compound	case	theory	remark	result
gas-phase dissociative ionization e⁻ + CoMe(CO)2 → Co(CO)2 + CH3⁺ + 2 e⁻	-	ωB97M-V//ωB97X-D3(BJ)	not checked against measurements; the double hybrid and the other functionals disagree	thermodynamic energy threshold E_thr at 0 K 11.70 eV
CH2CN adsorbed on Co/Si-terminated CoSi2(110)	-	rev-vdW-DF2	-	net Bader charge of the adsorbate -2.17 e; ΔΦ upon adsorption (1 adsorbate per 1.21 nm²) -0.25 eV; upper end of the adsorbate's harmonic vibrational spectrum 3010 cm⁻¹
freestanding Hf₀.₅Zr₀.₅O₂ membrane with (110) faces and 10 cation layers, derived from the monoclinic P21/c polymorph	Hf and Zr in alternate planes, bare	r²SCAN+rVV10	this method missed its lab check	deviation of the cation interplanar spacing d_7,8 from its bulk value (planes indexed from the higher-vacuum-level surface) -4.6 %; deviation of the cation interplanar spacing d_8,9 from its bulk value (planes indexed from the higher-vacuum-level surface) 7.0 %; deviation of the cation interplanar spacing d_9,10 from its bulk value (planes indexed from the higher-vacuum-level surface) -15.9 %
wurtzite AlN co-doped with 12.5% Mg and 12.5% Hf on the cation sublattice, with the dopants forming complete columns along the c axis	stress-free, Al36Mg6Hf6N48 cell	r²SCAN	the same calculation in r2SCAN+rVV10 missed its lab check	thickness-extensional coupling factor squared, k_t² 11.5 %
gaseous V(OSiMe3)4	-	PBE0-D3(BJ)	-	shortest center-to-ligand V-O distance 1.758 Å; longest V-O bond length, centre to ligand 1.782 Å; IAO partial charge of the central V atom 1.56 e; Q_Bader of the central V 2.22 e
adsorbed 1,3-C6H8 (cyclohexadiene) on W(110)	chd: 1,3-cyclohexadiene	RPBE//rev-vdW-DF2	the same calculation in rev-vdW-DF2 missed its lab check	adsorption energy E_ads (negative = bound) -1.13 eV; ΔEf [CH₄(g)/H₂(g) reference] 6.13 eV
otherwise clean Si(001)-2×1, strained by +3.0% in its plane	reaction SiH2* → SiH* + H* (decomposition of an adsorbed fragment; the group's H moves to a surface Si atom that is two bonds from its site) bridging the two atoms of one dimer (Si and Si), 2.51 nm² cell	RPBE//r²SCAN+rVV10	r2SCAN+rVV10 missed its lab check on barriers; a bare dimer is flat rather than buckled in some state; on this stretched face a flat dimer may be lower; the path was followed in a higher electronic state	activation energy Ea 1.15 eV; ΔE‡_rev 0.86 eV
monolayer GeS (SnS type)	at -2% biaxial strain, in a form with the cell's two metals shifted opposite ways, on the polar form's lattice	r²SCAN+rVV10	not checked against measurements; the gap closes away from the polar form, so it's sensitive to the k-mesh	total energy with respect to the polar structure 253.23 meV per 4-atom cell
gas-phase reaction Si(NHMe)(NMe2)3 → SiH(NMe2)3 + HN=CH2	-	r²SCAN-D4//PBE0-D3(BJ)	not checked against measurements	enthalpy of reaction at 298 K 181.2 kJ mol⁻¹
cubic Laves phase SrPt₂	r2SCAN structure	LAK	-	ρ₀λ figure of merit in the constant-mean-free-path approximation 12.9 ×10⁻¹⁶ Ω m²
splitting of a free IrOF₄ molecule into neutral IrF₄ and O fragments	-	CCSD(T)//ωB97X-D3(BJ)	not checked against measurements; some of this molecule's thresholds have a large triples correction	ΔE_diss(0 K) 2.74 eV
one Mg atom on free-standing graphene with a divacancy whose 4 rim atoms each carry one H	at the transition state for passing through	r²SCAN+rVV10	-	out-of-plane distance from the center plane of the sheet 1.06 Å; Bader partial charge of magnesium 1.50 e; Hirshfeld atomic spin moment, Mg 0.17 Bohr magnetons; total magnetic moment 0 Bohr magnetons; shortest Mg-H distance 1.83 Å; shortest Mg-C distance 2.11 Å
antipolar orthorhombic (Pbca) Hf0.5Zr0.5O2 with Ge on 3.12% of the cation sites	stress-free, one quasi-random Zr16Hf15GeO64 cell	HSE06 on r²SCAN+rVV10 geometries	not checked against measurements	energy relative to the polar orthorhombic Pca2_1 phase 6.2 meV per formula unit
the aqueous cleavage of the B-O bond of B(OH)F-OSi(OH)3 (a cluster model of borosilicate glass) by acid hydrolysis with H3O⁺	3 further explicit waters, etchant at 1 mol/L, associative path	r²SCAN-D4/SMD//B3LYP-D4	this method missed its lab check; probably too high, as the hydronium must stay beside the bond	product-complex free energy at 25 °C, referenced to the free reactants 30.0 kJ mol⁻¹
BH₂* on Mo(111)	-	optB88-vdW//rev-vdW-DF2	the same calculation in rev-vdW-DF2 missed its lab check	ΔEf [BH₃(g)/H₂(g) reference] -2.32 eV
monoclinic hafnium(IV) oxide	phosphorus-on-hafnium substitution (P_Hf), charge +1, C1 symmetry, local vibrational mode: the 2nd highest of 4	HSE06 at r²SCAN's lattice	its lab check passed, but had no case like this	wave number within the harmonic approximation 1025 cm⁻¹